Calculated properties

tetragonal Fe$_4$NiAl$_5$ [P4/mmm] | MACE-MPA-0 (machine-learned potential) | ΔE$_f$: -0.40 eV atom⁻¹